Computed values

Hf2NiSi3 (Fmmm) by r2SCAN meta-GGA → average Bader charge of Hf 1.63 e, average Bader charge of Ni -1.38 e, average Bader charge of Si -0.62 e
Sr₅Au₂ (C2/c, #15) by r2SCAN meta-GGA (remark: elastically unstable) → theoretical density 5.03 g cm⁻³
C₆H₆N₂O₂ (P2₁/c, #14) by r²SCAN+rVV10 → G 10.7 GPa, Young modulus 27.8 GPa, Poisson's coefficient ν 0.30, theoretical density 1.61 g cm⁻³, modulus of hydrostatic compression 22.1 GPa, universal anisotropy index A^U 4.5
LaPd2Al2 (P4/nmm) by r2SCAN meta-GGA → interband ε2 at 3 eV 5.2, interband ε2 at 5 eV 6.1
barium monoferrite (BaFe2S4) (I4/m) by r²SCAN shifted to the HSE06 gap → refractive index n (λ → ∞) 2.61, electronic part of the relative permittivity (εel) 6.81, n(589 nm) 2.96, long-wavelength refractive-index anisotropy 0.303, birefringence Δn at 589 nm 0.419, energy at which direct absorption first reaches 1 per micrometre 2.66 eV
MgPt₂Sn₂ (Pmmn, #59) by r2SCAN meta-GGA → nearest-neighbour bond length d(Mg–Pt) 2.73 Å, nearest-neighbour bond length d(Pt–Sn) 2.74 Å
CaSn₂Te₃ (Immm, #71) by r²SCAN+rVV10 → stiffness coefficient c44 15.0 GPa, stiffness coefficient c55 55.6 GPa, stiffness coefficient c66 15.3 GPa
K₄YNp₃Se₈ (R3̄m, #166) by r²SCAN+rVV10 → net magnetization 0.29 T
CmSF (P4/nmm, #129) by r2SCAN meta-GGA → dNN(Cm–F) 2.53 Å, dNN(Cm–S) 2.88 Å
AgSe3 (I4/mmm) by r2SCAN meta-GGA → ρλ product along the least favorable axis 53.2 ×10⁻¹⁶ Ω m²
Y12Cu5Al (Immm) by r2SCAN meta-GGA → colour parameter L* 79, CIELAB a* 3, b* (CIELAB color) 3, CIELAB chroma C* 4
Mg₂Ni₂Zn (P4/mbm, #127) by r2SCAN meta-GGA → real part of the dielectric function at 633 nm -0.50, dielectric loss factor ε″ at 633 nm wavelength 17
Y2AgO2 (I4/mmm) by r2SCAN meta-GGA → wavelength of the reflectance dip 550 nm, reflectance at the dip minimum 21 %
Ba2MgPt2Sn3 (Cm) by r2SCAN meta-GGA → stiffness coefficient c11 69.2 GPa, stiffness coefficient c12 31.9 GPa, stiffness coefficient c13 29.6 GPa, stiffness coefficient c22 115 GPa, stiffness coefficient c23 56.3 GPa, stiffness coefficient c33 89.1 GPa
PbIn₂PaCl₈ (P2/m, #10) by r²SCAN+rVV10 → net magnetization 0.031 T
MoCrGaC (P6̄m2, #187) by r2SCAN meta-GGA (remark: metallic, and in good metals electrons carry most of the heat) → ratio of bulk modulus to shear modulus 1.72, P-wave velocity VP 6.48 km s⁻¹, vt 3.70 km s⁻¹, average speed of sound 4.12 km s⁻¹, T_Debye 528 K, minimum lattice thermal conductivity 1.4 W/m·K